At the DFT-r2SCAN level, RbSc(SO4)2 (P-3m1) shows a formation energy from the elements of -2.21 eV per atom.
At the DFT-r2SCAN level, F7 Sb1 Sr1 (P-1) shows a formation energy from the elements of -3.12 eV per atom.
According to DFT-r2SCAN, aluminium cyclohexaphosphate (AlP3O9) has a formation energy from the elements of -2.55 eV per atom.
According to DFT-r2SCAN, Ir1 Li1 Na2 O4 (P2/m) has a formation energy from the elements of -1.53 eV per atom.
At the r²SCAN+U level, Ni1 O6 P2 (C2/c) shows a formation energy from the elements of -2.22 eV per atom.
At the r²SCAN+rVV10 level, Hg2 I1 K1 O2 (P6_222) shows a formation energy from the elements of -0.87 eV per atom.
According to DFT-r2SCAN, matlockite-type SrBrF (P4/nmm) has a formation energy from the elements of -3.39 eV per atom.
According to DFT-r2SCAN, Ag2 Si2 Yb1 (I4/mmm) has a formation energy from the elements of -0.35 eV per atom.
According to DFT-r2SCAN, Ba2 Cu2 Hf1 S5 (C2/m) has a formation energy from the elements of -1.66 eV per atom.
At the r²SCAN+rVV10 level, Cu1 In1 Mn1 Te3 (Cm) shows a formation energy from the elements of -0.39 eV per atom.
According to r²SCAN+U, Cr1 O6 Te1 Yb1 (P-31c) has a formation energy from the elements of -2.28 eV per atom.
At the DFT-r2SCAN level, Lu2 O5 Zr1 (Cmcm) shows a formation energy from the elements of -3.79 eV per atom.
According to DFT-r2SCAN, MgZn2As2 (P-3m1) has a formation energy from the elements of -0.43 eV per atom.
According to r²SCAN+rVV10, H3 I1 Li1 N1 (Cmc2_1) has a formation energy from the elements of -0.76 eV per atom.
According to DFT-r2SCAN, ordered Cd0.8Zn0.2O (I4) has a formation energy from the elements of -1.28 eV per atom.
At the DFT-r2SCAN level, Na2CuF4 (P21/c) shows a formation energy from the elements of -2.51 eV per atom.